First-principles data

crystal	system	functional	remark	result
clean RuAl(110)	surface Ru atom (bonded to 6 Al and 4 Ru, and to S of the adsorbate; 0.1 Å above the adsorbate-free surface's top heavy atom; one of 2 alike) beside intact adsorbed H2S, adsorption density 1.00 nm⁻²	r2SCAN ΔSCF on r2SCAN+rVV10 geometries	its lab check passed, but had no case like this; its calibration, in a metal, may not carry over; at best metastable, as a reacted form is lower	Ru 3d5/2 binding energy (referenced to the Fermi level, calibrated to one measured line) 278.84 eV
Ru(0001), with a quarter layer of O in hcp hollows (2×2)	surface Ru atom (bonded to H and 9 Ru; 1.2 Å below the adsorbate-free surface's top heavy atom; one of 2 alike) beside reacted GaEt3 (split into C4H10Ga (on Ru) and C2H5 (on Ru)), coverage 0.99 per nm²	PBEsol ΔSCF on r2SCAN+rVV10 geometries	its lab check passed, but had no case like this; other products may be lower	Ru 3d5/2 binding energy (referenced to the Fermi level, calibrated to one measured line) 279.63 eV; Ru 3d5/2 relative binding energy (substrate line set to zero) -0.37 eV